Relaxed structures from a DFT study of an adlayer of acac on Al-terminated NiAl(100)

They can include metastable forms and reference structures, such as a clean host or a free molecule. Learned potentials proposed many of the starting structures, and made any amorphous part.

A slab (Al48C5H7Ni36O2), relaxed in rev-vdW-DF2 with the first 48 atoms held:
98
Lattice="10.3862 0 0 -3.9947 9.5872 0 0 0 27.5" pbc="T T F"
Al 1.997 0.4 6
Al 5.992 1.198 6
Al -0.399 1.997 6
Al 3.595 2.796 6
Al 7.59 3.595 6
Al 1.198 4.394 6
Al 5.193 5.193 6
Al -1.198 5.992 6
Al 2.796 6.791 6
Al 6.791 7.59 6
Al 0.399 8.389 6
Al 4.394 9.188 6
Ni 0 0 7.44
Ni 3.995 0.799 7.44
Ni 7.989 1.598 7.44
Ni 1.598 2.397 7.44
Ni 5.593 3.196 7.44
Ni -0.799 3.995 7.44
Ni 3.196 4.794 7.44
Ni 7.19 5.593 7.44
Ni 0.799 6.392 7.44
Ni 4.794 7.19 7.44
Ni -1.598 7.989 7.44
Ni 2.397 8.788 7.44
Al 1.997 0.4 8.881
Al 5.992 1.198 8.881
Al -0.399 1.997 8.881
Al 3.595 2.796 8.881
Al 7.59 3.595 8.881
Al 1.198 4.394 8.881
Al 5.193 5.193 8.881
Al -1.198 5.992 8.881
Al 2.796 6.791 8.881
Al 6.791 7.59 8.881
Al 0.399 8.389 8.881
Al 4.394 9.188 8.881
Ni 0 0 10.321
Ni 3.995 0.799 10.321
Ni 7.989 1.598 10.321
Ni 1.598 2.397 10.321
Ni 5.593 3.196 10.321
Ni -0.799 3.995 10.321
Ni 3.196 4.794 10.321
Ni 7.19 5.593 10.321
Ni 0.799 6.392 10.321
Ni 4.794 7.19 10.321
Ni -1.598 7.989 10.321
Ni 2.397 8.788 10.321
Al 5.178 5.172 11.749
Al 4.403 9.206 11.749
Al 2.015 0.393 11.77
Al 5.993 1.194 11.785
Al -0.404 2.008 11.772
Al 3.611 2.784 11.759
Al 7.581 3.591 11.78
Al 1.186 4.406 11.764
Al -1.196 6.008 11.784
Al 2.778 6.768 11.756
Al 6.807 7.611 11.752
Al 0.396 8.383 11.793
Ni 4.787 7.19 13.123
Ni 0.033 0.038 13.231
Ni 1.621 2.415 13.162
Ni 7.16 5.625 13.164
Ni 2.443 8.751 13.198
Ni 3.981 0.796 13.335
Ni 8.012 1.602 13.271
Ni 5.557 3.184 13.292
Ni -0.805 3.995 13.289
Ni 3.169 4.733 13.274
Ni 0.791 6.364 13.295
Ni -1.608 8.032 13.34
Al 6.04 1.155 14.608
Al 7.55 3.631 14.61
Al 5.192 5.238 14.556
Al -1.258 5.998 14.621
Al 2.832 6.771 14.578
Al 6.729 7.589 14.585
Al 0.455 8.371 14.627
Al 4.424 9.15 14.58
Al 1.974 0.421 14.688
Al -0.417 1.998 14.672
Al 3.606 2.765 14.675
Al 1.171 4.367 14.661
O 1.683 1.052 16.309
O 3.521 3.18 16.444
C 0.613 1.991 16.466
C 1.145 3.413 16.718
C 2.483 3.759 16.992
H 0.427 4.024 17.28
H 9.757 0.559 17.513
H 3.562 5.555 17.469
C -0.218 1.567 17.679
H 9.327 2.256 17.855
C 2.82 4.881 17.927
H 1.936 5.449 18.24
H 0.414 1.535 18.585
H 3.294 4.442 18.822

A slab (Al48C5H7Ni36O2), relaxed in rev-vdW-DF2 with the first 48 atoms held:
98
Lattice="10.3862 0 0 -3.9947 9.5872 0 0 0 27.5" pbc="T T F"
Al 1.997 0.4 6
Al 5.992 1.198 6
Al -0.399 1.997 6
Al 3.595 2.796 6
Al 7.59 3.595 6
Al 1.198 4.394 6
Al 5.193 5.193 6
Al -1.198 5.992 6
Al 2.796 6.791 6
Al 6.791 7.59 6
Al 0.399 8.389 6
Al 4.394 9.188 6
Ni 0 0 7.44
Ni 3.995 0.799 7.44
Ni 7.989 1.598 7.44
Ni 1.598 2.397 7.44
Ni 5.593 3.196 7.44
Ni -0.799 3.995 7.44
Ni 3.196 4.794 7.44
Ni 7.19 5.593 7.44
Ni 0.799 6.392 7.44
Ni 4.794 7.19 7.44
Ni -1.598 7.989 7.44
Ni 2.397 8.788 7.44
Al 1.997 0.4 8.881
Al 5.992 1.198 8.881
Al -0.399 1.997 8.881
Al 3.595 2.796 8.881
Al 7.59 3.595 8.881
Al 1.198 4.394 8.881
Al 5.193 5.193 8.881
Al -1.198 5.992 8.881
Al 2.796 6.791 8.881
Al 6.791 7.59 8.881
Al 0.399 8.389 8.881
Al 4.394 9.188 8.881
Ni 0 0 10.321
Ni 3.995 0.799 10.321
Ni 7.989 1.598 10.321
Ni 1.598 2.397 10.321
Ni 5.593 3.196 10.321
Ni -0.799 3.995 10.321
Ni 3.196 4.794 10.321
Ni 7.19 5.593 10.321
Ni 0.799 6.392 10.321
Ni 4.794 7.19 10.321
Ni -1.598 7.989 10.321
Ni 2.397 8.788 10.321
Al 5.982 1.217 11.745
Al -0.348 1.948 11.718
Al 7.538 3.621 11.736
Al 1.207 4.391 11.747
Al 2.023 0.373 11.795
Al 3.6 2.824 11.788
Al 5.162 5.235 11.814
Al -1.224 5.985 11.753
Al 2.792 6.819 11.794
Al 6.792 7.55 11.812
Al 0.41 8.395 11.796
Al 4.414 9.17 11.769
Ni 8.03 1.643 13.043
Ni -0.843 3.909 13.013
Ni 0.744 6.33 13.213
Ni 4.043 0.844 13.287
Ni 1.628 2.422 13.265
Ni 5.605 3.245 13.256
Ni 3.091 4.865 13.324
Ni -1.562 7.877 13.325
Ni 2.48 8.915 13.284
Ni 6.41 9.518 13.269
Ni 7.205 5.492 13.372
Ni 4.731 7.273 13.372
Al -0.329 1.949 14.52
Al 2.04 0.356 14.593
Al 5.999 1.247 14.595
Al 3.581 2.849 14.634
Al 1.051 4.357 14.641
Al 5.127 5.216 14.644
Al -1.169 5.849 14.643
Al 2.698 6.87 14.632
Al 0.446 8.373 14.601
Al 6.793 7.546 14.657
Al 7.557 3.484 14.83
Al 4.429 9.351 14.759
O -0.346 4.706 15.911
O 6.968 1.962 15.963
C 8.201 1.227 16.381
C 9.372 2.279 16.37
C -1.472 3.742 16.362
H -0.311 2.048 17.194
H 8.151 5.353 17.622
C 7.938 0.612 17.742
C 8.455 4.294 17.694
H 3.089 9.504 17.704
H 7.585 3.721 18.049
H 8.822 0.045 18.071
H 7.724 1.384 18.503
H -1.132 4.218 18.455

A slab (Al48C5H7Ni36O2), relaxed in rev-vdW-DF2 with the first 48 atoms held:
98
Lattice="10.3862 0 0 -3.9947 9.5872 0 0 0 27.5" pbc="T T F"
Al 1.997 0.4 6
Al 5.992 1.198 6
Al -0.399 1.997 6
Al 3.595 2.796 6
Al 7.59 3.595 6
Al 1.198 4.394 6
Al 5.193 5.193 6
Al -1.198 5.992 6
Al 2.796 6.791 6
Al 6.791 7.59 6
Al 0.399 8.389 6
Al 4.394 9.188 6
Ni 0 0 7.44
Ni 3.995 0.799 7.44
Ni 7.989 1.598 7.44
Ni 1.598 2.397 7.44
Ni 5.593 3.196 7.44
Ni -0.799 3.995 7.44
Ni 3.196 4.794 7.44
Ni 7.19 5.593 7.44
Ni 0.799 6.392 7.44
Ni 4.794 7.19 7.44
Ni -1.598 7.989 7.44
Ni 2.397 8.788 7.44
Al 1.997 0.4 8.881
Al 5.992 1.198 8.881
Al -0.399 1.997 8.881
Al 3.595 2.796 8.881
Al 7.59 3.595 8.881
Al 1.198 4.394 8.881
Al 5.193 5.193 8.881
Al -1.198 5.992 8.881
Al 2.796 6.791 8.881
Al 6.791 7.59 8.881
Al 0.399 8.389 8.881
Al 4.394 9.188 8.881
Ni 0 0 10.321
Ni 3.995 0.799 10.321
Ni 7.989 1.598 10.321
Ni 1.598 2.397 10.321
Ni 5.593 3.196 10.321
Ni -0.799 3.995 10.321
Ni 3.196 4.794 10.321
Ni 7.19 5.593 10.321
Ni 0.799 6.392 10.321
Ni 4.794 7.19 10.321
Ni -1.598 7.989 10.321
Ni 2.397 8.788 10.321
Al 6.804 7.593 11.749
Al 2.019 0.387 11.765
Al 5.96 1.185 11.803
Al -0.416 2.023 11.755
Al 3.575 2.76 11.771
Al 7.583 3.59 11.776
Al 1.198 4.362 11.758
Al 5.205 5.213 11.757
Al -1.185 5.996 11.771
Al 2.813 6.812 11.758
Al 0.417 8.401 11.798
Al 4.371 9.199 11.772
Ni -0.003 0.048 13.094
Ni 5.552 3.231 13.187
Ni 3.214 4.796 13.153
Ni 0.863 6.359 13.177
Ni 7.96 1.582 13.308
Ni 1.567 2.27 13.306
Ni -0.819 4.004 13.255
Ni 7.224 5.602 13.255
Ni 4.825 7.248 13.252
Ni -1.591 8.003 13.277
Ni 2.43 8.79 13.337
Ni 3.876 0.743 13.408
Al 1.229 4.374 14.544
Al 5.932 1.229 14.623
Al -0.449 2.044 14.628
Al 3.569 2.828 14.58
Al 7.532 3.611 14.619
Al 5.167 5.201 14.604
Al -1.131 5.985 14.617
Al 2.83 6.746 14.607
Al 6.789 7.534 14.555
Al 0.428 8.309 14.649
Al 4.444 9.2 14.698
Al 1.872 0.25 14.886
O -3.404 8.676 15.953
C 5.717 9.331 16.378
O 2.037 1.203 16.495
C -0.351 1.21 16.677
C 0.944 1.667 17.033
H 9.229 1.701 17.236
H 5.036 7.557 17.423
H 1.803 3.567 17.522
C 5.249 8.617 17.639
C 1.137 2.813 17.975
H 4.321 9.074 18.016
H 0.188 3.28 18.267
H 6.017 8.664 18.432
H 1.645 2.437 18.878

A slab (Al48C5H7Ni36O2), relaxed in rev-vdW-DF2 with the first 48 atoms held:
98
Lattice="10.3862 0 0 -3.9947 9.5872 0 0 0 27.5" pbc="T T F"
Al 1.997 0.4 6
Al 5.992 1.198 6
Al -0.399 1.997 6
Al 3.595 2.796 6
Al 7.59 3.595 6
Al 1.198 4.394 6
Al 5.193 5.193 6
Al -1.198 5.992 6
Al 2.796 6.791 6
Al 6.791 7.59 6
Al 0.399 8.389 6
Al 4.394 9.188 6
Ni 0 0 7.44
Ni 3.995 0.799 7.44
Ni 7.989 1.598 7.44
Ni 1.598 2.397 7.44
Ni 5.593 3.196 7.44
Ni -0.799 3.995 7.44
Ni 3.196 4.794 7.44
Ni 7.19 5.593 7.44
Ni 0.799 6.392 7.44
Ni 4.794 7.19 7.44
Ni -1.598 7.989 7.44
Ni 2.397 8.788 7.44
Al 1.997 0.4 8.881
Al 5.992 1.198 8.881
Al -0.399 1.997 8.881
Al 3.595 2.796 8.881
Al 7.59 3.595 8.881
Al 1.198 4.394 8.881
Al 5.193 5.193 8.881
Al -1.198 5.992 8.881
Al 2.796 6.791 8.881
Al 6.791 7.59 8.881
Al 0.399 8.389 8.881
Al 4.394 9.188 8.881
Ni 0 0 10.321
Ni 3.995 0.799 10.321
Ni 7.989 1.598 10.321
Ni 1.598 2.397 10.321
Ni 5.593 3.196 10.321
Ni -0.799 3.995 10.321
Ni 3.196 4.794 10.321
Ni 7.19 5.593 10.321
Ni 0.799 6.392 10.321
Ni 4.794 7.19 10.321
Ni -1.598 7.989 10.321
Ni 2.397 8.788 10.321
Al 1.213 4.408 11.733
Al -1.242 5.972 11.744
Al 0.394 8.434 11.738
Al 1.974 0.407 11.753
Al 6.009 1.167 11.764
Al -0.386 1.963 11.782
Al 3.611 2.809 11.757
Al 7.609 3.601 11.759
Al 5.205 5.224 11.805
Al 2.841 6.812 11.793
Al 6.735 7.577 11.813
Al 4.385 9.142 11.828
Ni 0.753 6.446 13.025
Ni 5.64 3.168 13.139
Ni 4.02 0.848 13.246
Ni 7.995 1.586 13.189
Ni 1.646 2.478 13.217
Ni -0.735 3.982 13.23
Ni 3.21 4.829 13.24
Ni -1.626 7.955 13.176
Ni 7.179 5.594 13.349
Ni 2.323 8.723 13.39
Ni 6.334 9.493 13.389
Ni 4.776 7.152 13.596
Al 1.992 0.484 14.465
Al 6.005 1.231 14.623
Al -0.39 2.003 14.609
Al 3.652 2.821 14.629
Al 7.614 3.554 14.589
Al 1.23 4.414 14.578
Al -1.145 5.922 14.594
Al 0.263 8.424 14.605
Al 5.201 5.065 14.688
Al 2.604 6.709 14.696
Al 4.316 9.232 14.7
Al 6.925 7.565 14.782
O 1.433 5.731 15.932
C 0.013 6.09 16.319
O -2.486 7.458 16.4
C -0.113 7.553 16.665
C -1.416 8.068 16.866
H 1.518 0.307 17.315
H -0.219 4.138 17.251
H 0.66 8.003 17.31
C -0.318 5.206 17.511
C -1.647 9.287 17.709
H 3.252 0.315 17.804
H -1.361 5.372 17.824
H 0.351 5.419 18.364
H -1.948 8.951 18.718

A slab (Al48C5H7Ni36O2), relaxed in rev-vdW-DF2 with the first 48 atoms held:
98
Lattice="10.3862 0 0 -3.9947 9.5872 0 0 0 27.5" pbc="T T F"
Al 1.997 0.4 6
Al 5.992 1.198 6
Al -0.399 1.997 6
Al 3.595 2.796 6
Al 7.59 3.595 6
Al 1.198 4.394 6
Al 5.193 5.193 6
Al -1.198 5.992 6
Al 2.796 6.791 6
Al 6.791 7.59 6
Al 0.399 8.389 6
Al 4.394 9.188 6
Ni 0 0 7.44
Ni 3.995 0.799 7.44
Ni 7.989 1.598 7.44
Ni 1.598 2.397 7.44
Ni 5.593 3.196 7.44
Ni -0.799 3.995 7.44
Ni 3.196 4.794 7.44
Ni 7.19 5.593 7.44
Ni 0.799 6.392 7.44
Ni 4.794 7.19 7.44
Ni -1.598 7.989 7.44
Ni 2.397 8.788 7.44
Al 1.997 0.4 8.881
Al 5.992 1.198 8.881
Al -0.399 1.997 8.881
Al 3.595 2.796 8.881
Al 7.59 3.595 8.881
Al 1.198 4.394 8.881
Al 5.193 5.193 8.881
Al -1.198 5.992 8.881
Al 2.796 6.791 8.881
Al 6.791 7.59 8.881
Al 0.399 8.389 8.881
Al 4.394 9.188 8.881
Ni 0 0 10.321
Ni 3.995 0.799 10.321
Ni 7.989 1.598 10.321
Ni 1.598 2.397 10.321
Ni 5.593 3.196 10.321
Ni -0.799 3.995 10.321
Ni 3.196 4.794 10.321
Ni 7.19 5.593 10.321
Ni 0.799 6.392 10.321
Ni 4.794 7.19 10.321
Ni -1.598 7.989 10.321
Ni 2.397 8.788 10.321
Al -1.153 6.009 11.725
Al 6.778 7.605 11.739
Al 1.967 0.417 11.79
Al 5.986 1.224 11.759
Al -0.386 1.967 11.788
Al 3.591 2.825 11.804
Al 7.601 3.55 11.751
Al 1.232 4.39 11.795
Al 5.156 5.179 11.768
Al 2.794 6.778 11.786
Al 0.381 8.378 11.76
Al 4.397 9.199 11.781
Ni 7.234 5.57 13.007
Ni 2.366 8.831 13.149
Ni 3.975 0.805 13.163
Ni -0.782 4.002 13.195
Ni 4.812 7.165 13.224
Ni 7.957 1.58 13.325
Ni 5.65 3.247 13.303
Ni 0.851 6.364 13.327
Ni -1.685 8.011 13.274
Ni 6.362 9.481 13.344
Ni 1.617 2.439 13.376
Ni 3.159 4.81 13.452
Al -1.191 6.048 14.488
Al 2.002 0.393 14.649
Al 5.943 1.188 14.611
Al -0.423 1.94 14.562
Al 7.659 3.661 14.642
Al 5.225 5.205 14.625
Al 2.814 6.892 14.639
Al 6.764 7.402 14.644
Al 0.391 8.425 14.553
Al 3.661 2.759 14.657
Al 4.335 9.141 14.653
Al 1.113 4.369 14.751
O 6.397 5.915 15.93
C 7.47 4.892 16.332
O 0.329 4.365 16.441
C -1.685 5.737 16.632
C -0.337 5.417 16.887
H -1.969 6.676 17.133
H 1.473 6.514 17.282
H 6.005 3.706 17.418
C 6.955 4.234 17.605
C 0.477 6.356 17.73
H -0.013 7.324 17.896
H 7.689 3.492 17.956
H 6.791 4.978 18.404
H 0.638 5.869 18.707

A slab (Al48C10H14Ni36O4), relaxed in rev-vdW-DF2 with the first 48 atoms held:
112
Lattice="10.3862 0 0 -3.9947 9.5872 0 0 0 27.5" pbc="T T F"
Al 1.997 0.4 6
Al 5.992 1.198 6
Al -0.399 1.997 6
Al 3.595 2.796 6
Al 7.59 3.595 6
Al 1.198 4.394 6
Al 5.193 5.193 6
Al -1.198 5.992 6
Al 2.796 6.791 6
Al 6.791 7.59 6
Al 0.399 8.389 6
Al 4.394 9.188 6
Ni 0 0 7.44
Ni 3.995 0.799 7.44
Ni 7.989 1.598 7.44
Ni 1.598 2.397 7.44
Ni 5.593 3.196 7.44
Ni -0.799 3.995 7.44
Ni 3.196 4.794 7.44
Ni 7.19 5.593 7.44
Ni 0.799 6.392 7.44
Ni 4.794 7.19 7.44
Ni -1.598 7.989 7.44
Ni 2.397 8.788 7.44
Al 1.997 0.4 8.881
Al 5.992 1.198 8.881
Al -0.399 1.997 8.881
Al 3.595 2.796 8.881
Al 7.59 3.595 8.881
Al 1.198 4.394 8.881
Al 5.193 5.193 8.881
Al -1.198 5.992 8.881
Al 2.796 6.791 8.881
Al 6.791 7.59 8.881
Al 0.399 8.389 8.881
Al 4.394 9.188 8.881
Ni 0 0 10.321
Ni 3.995 0.799 10.321
Ni 7.989 1.598 10.321
Ni 1.598 2.397 10.321
Ni 5.593 3.196 10.321
Ni -0.799 3.995 10.321
Ni 3.196 4.794 10.321
Ni 7.19 5.593 10.321
Ni 0.799 6.392 10.321
Ni 4.794 7.19 10.321
Ni -1.598 7.989 10.321
Ni 2.397 8.788 10.321
Al 1.999 0.389 11.747
Al 3.614 2.798 11.737
Al 5.183 5.19 11.747
Al 6.785 7.608 11.737
Al 6.003 1.204 11.751
Al -0.404 2 11.775
Al 7.594 3.592 11.775
Al 1.191 4.41 11.761
Al -1.181 5.991 11.761
Al 2.784 6.772 11.76
Al 0.387 8.37 11.76
Al 4.396 9.2 11.751
Ni 1.641 2.417 13.116
Ni 7.193 5.64 13.116
Ni 2.39 8.777 13.11
Ni 0.015 0 13.229
Ni 3.979 0.799 13.228
Ni 5.587 3.209 13.229
Ni 4.8 7.176 13.228
Ni 8.008 1.626 13.292
Ni -0.806 3.983 13.293
Ni 3.192 4.757 13.268
Ni 0.776 6.356 13.309
Ni -1.63 7.972 13.268
Al 1.999 0.396 14.596
Al 5.998 1.151 14.55
Al 3.622 2.735 14.628
Al 1.194 4.347 14.644
Al 5.19 5.193 14.596
Al -1.24 5.969 14.644
Al 2.79 6.82 14.568
Al 6.724 7.591 14.628
Al 0.428 8.394 14.568
Al 4.348 9.175 14.55
Al -0.378 1.97 14.67
Al 7.556 3.604 14.67
O 1.849 1.104 16.203
O 5.902 5.328 16.203
C 0.738 1.984 16.427
O 3.6 3.188 16.392
C 7.141 4.641 16.427
O 7.153 7.746 16.392
C 1.238 3.427 16.679
C -2.104 5.657 16.678
C 2.582 3.756 16.972
C -2.317 7.024 16.972
H 0.525 4.005 17.281
H -1.297 5.221 17.28
H 10.033 0.462 17.513
H 6.156 3.048 17.513
H 3.777 5.441 17.57
H -1.222 8.775 17.571
C 0.018 1.486 17.68
C 6.958 3.785 17.68
H -0.836 2.126 17.944
H 7.878 3.244 17.945
C 2.935 4.84 17.946
C -1.452 7.766 17.946
H 2.072 5.474 18.188
H -0.534 7.213 18.186
H 0.717 1.461 18.537
H 6.666 4.422 18.537
H 3.278 4.356 18.878
H -2.03 7.895 18.879

A slab (Al48C10H14Ni36O4), relaxed in rev-vdW-DF2 with the first 48 atoms held:
112
Lattice="10.3862 0 0 -3.9947 9.5872 0 0 0 27.5" pbc="T T F"
Al 1.997 0.4 6
Al 5.992 1.198 6
Al -0.399 1.997 6
Al 3.595 2.796 6
Al 7.59 3.595 6
Al 1.198 4.394 6
Al 5.193 5.193 6
Al -1.198 5.992 6
Al 2.796 6.791 6
Al 6.791 7.59 6
Al 0.399 8.389 6
Al 4.394 9.188 6
Ni 0 0 7.44
Ni 3.995 0.799 7.44
Ni 7.989 1.598 7.44
Ni 1.598 2.397 7.44
Ni 5.593 3.196 7.44
Ni -0.799 3.995 7.44
Ni 3.196 4.794 7.44
Ni 7.19 5.593 7.44
Ni 0.799 6.392 7.44
Ni 4.794 7.19 7.44
Ni -1.598 7.989 7.44
Ni 2.397 8.788 7.44
Al 1.997 0.4 8.881
Al 5.992 1.198 8.881
Al -0.399 1.997 8.881
Al 3.595 2.796 8.881
Al 7.59 3.595 8.881
Al 1.198 4.394 8.881
Al 5.193 5.193 8.881
Al -1.198 5.992 8.881
Al 2.796 6.791 8.881
Al 6.791 7.59 8.881
Al 0.399 8.389 8.881
Al 4.394 9.188 8.881
Ni 0 0 10.321
Ni 3.995 0.799 10.321
Ni 7.989 1.598 10.321
Ni 1.598 2.397 10.321
Ni 5.593 3.196 10.321
Ni -0.799 3.995 10.321
Ni 3.196 4.794 10.321
Ni 7.19 5.593 10.321
Ni 0.799 6.392 10.321
Ni 4.794 7.19 10.321
Ni -1.598 7.989 10.321
Ni 2.397 8.788 10.321
Al 3.621 2.796 11.748
Al 1.18 4.41 11.738
Al -1.177 5.982 11.738
Al 2.803 6.781 11.747
Al 6.782 7.614 11.748
Al 0.387 8.392 11.748
Al 1.987 0.388 11.757
Al 6.014 1.224 11.771
Al -0.417 1.975 11.795
Al 7.576 3.571 11.795
Al 5.187 5.179 11.756
Al 4.409 9.218 11.771
Ni 1.625 2.441 13.075
Ni 7.22 5.634 13.076
Ni 2.41 8.808 13.1
Ni 3.982 0.827 13.209
Ni 3.166 4.727 13.242
Ni 0.809 6.409 13.231
Ni 4.824 7.189 13.209
Ni -1.649 7.936 13.245
Ni 5.54 3.197 13.329
Ni -0.831 3.948 13.3
Ni -3.973 9.539 13.33
Ni 8.011 1.631 13.398
Al 2.797 6.842 14.53
Al 0.446 8.409 14.531
Al 2.008 0.3 14.578
Al 5.976 1.15 14.608
Al 1.175 4.42 14.574
Al 5.096 5.164 14.578
Al -1.167 5.98 14.577
Al 4.355 9.155 14.607
Al -0.315 1.981 14.697
Al 7.542 3.667 14.696
Al 3.491 2.629 14.808
Al 6.675 7.429 14.809
O 2.231 1.488 15.946
O 6.105 5.826 15.947
C 0.978 2.163 16.367
O 3.698 3.634 16.377
C 7.21 4.929 16.367
O -2.867 8.006 16.38
C 1.321 3.626 16.653
C -1.958 5.81 16.657
C 2.618 4.103 16.948
C -2.022 7.189 16.956
H 0.537 4.123 17.237
H -1.201 5.277 17.244
H 3.527 5.999 17.398
H -0.573 8.72 17.377
H 0.257 0.435 17.469
H 5.893 3.595 17.465
C 0.497 1.493 17.65
C 6.777 4.223 17.648
C 2.842 5.269 17.861
C -1.037 7.848 17.87
H -0.415 1.992 18.017
H 7.588 3.574 18.014
H 1.904 5.763 18.143
H -0.259 7.156 18.215
H 1.269 1.551 18.441
H 6.532 4.956 18.441
H -1.584 8.235 18.747
H 3.337 4.901 18.776

A slab (Al48C15H21Ni36O6), relaxed in rev-vdW-DF2 with the first 48 atoms held:
126
Lattice="10.3862 0 0 -3.9947 9.5872 0 0 0 27.5" pbc="T T F"
Al 1.997 0.4 6
Al 5.992 1.198 6
Al -0.399 1.997 6
Al 3.595 2.796 6
Al 7.59 3.595 6
Al 1.198 4.394 6
Al 5.193 5.193 6
Al -1.198 5.992 6
Al 2.796 6.791 6
Al 6.791 7.59 6
Al 0.399 8.389 6
Al 4.394 9.188 6
Ni 0 0 7.44
Ni 3.995 0.799 7.44
Ni 7.989 1.598 7.44
Ni 1.598 2.397 7.44
Ni 5.593 3.196 7.44
Ni -0.799 3.995 7.44
Ni 3.196 4.794 7.44
Ni 7.19 5.593 7.44
Ni 0.799 6.392 7.44
Ni 4.794 7.19 7.44
Ni -1.598 7.989 7.44
Ni 2.397 8.788 7.44
Al 1.997 0.4 8.881
Al 5.992 1.198 8.881
Al -0.399 1.997 8.881
Al 3.595 2.796 8.881
Al 7.59 3.595 8.881
Al 1.198 4.394 8.881
Al 5.193 5.193 8.881
Al -1.198 5.992 8.881
Al 2.796 6.791 8.881
Al 6.791 7.59 8.881
Al 0.399 8.389 8.881
Al 4.394 9.188 8.881
Ni 0 0 10.321
Ni 3.995 0.799 10.321
Ni 7.989 1.598 10.321
Ni 1.598 2.397 10.321
Ni 5.593 3.196 10.321
Ni -0.799 3.995 10.321
Ni 3.196 4.794 10.321
Ni 7.19 5.593 10.321
Ni 0.799 6.392 10.321
Ni 4.794 7.19 10.321
Ni -1.598 7.989 10.321
Ni 2.397 8.788 10.321
Al 2.001 0.39 11.737
Al 5.995 1.208 11.725
Al 3.606 2.798 11.727
Al 5.186 5.186 11.726
Al -1.177 5.997 11.748
Al 6.8 7.604 11.72
Al 0.384 8.372 11.749
Al 4.392 9.196 11.728
Al -0.409 2.002 11.75
Al 7.598 3.588 11.751
Al 1.192 4.411 11.75
Al 2.782 6.778 11.753
Ni 1.612 2.413 13.079
Ni 7.209 5.613 13.074
Ni 2.376 8.8 13.08
Ni 4.005 0.789 13.225
Ni 7.989 1.602 13.248
Ni 5.592 3.195 13.194
Ni -0.804 3.998 13.242
Ni 3.19 4.78 13.243
Ni 4.795 7.187 13.163
Ni 6.387 9.583 13.195
Ni 0.789 6.371 13.284
Ni -1.597 7.992 13.265
Al 5.221 5.199 14.543
Al 6.749 7.576 14.545
Al 1.993 0.426 14.563
Al 6.018 1.194 14.558
Al -0.399 1.985 14.612
Al 3.593 2.783 14.563
Al 7.585 3.604 14.636
Al 1.183 4.34 14.64
Al -1.24 5.976 14.63
Al 2.809 6.78 14.607
Al 0.449 8.375 14.619
Al 4.371 9.171 14.557
O 1.754 1.047 16.209
O 5.893 5.253 16.179
O 3.769 8.911 16.199
O 5.733 1.151 16.37
C 0.665 1.953 16.388
O 3.549 3.076 16.398
C 7.153 4.624 16.4
O 7.015 7.704 16.365
C 2.835 7.847 16.375
C 1.218 3.473 16.576
C -2.073 5.728 16.577
C 1.36 8.407 16.587
C 5.219 0.168 17.027
C -2.538 7 17.042
C 2.557 3.481 17.1
H 0.805 7.713 17.235
H 0.525 3.982 17.263
H -1.311 5.315 17.256
H 9.898 0.521 17.52
H 4.21 6.621 17.515
H 6.274 3.086 17.627
C 3.232 7.111 17.649
C -0.063 1.528 17.657
C 7.033 3.874 17.724
H 3.379 0.751 17.886
H -0.889 2.211 17.9
H 2.486 6.346 17.903
H 7.981 3.403 18.02
C 4.411 0.547 18.228
H -2.183 8.668 18.345
C -2.139 7.572 18.365
H 0.631 1.497 18.522
C 2.866 3.827 18.523
H 6.721 4.569 18.528
H 3.308 7.823 18.494
H 3.88 4.236 18.624
H 4.811 1.474 18.658
H -1.148 7.216 18.678
H 2.122 4.507 18.953
H 0.398 9.336 18.98
H 2.812 2.884 19.097
H -2.869 7.21 19.113
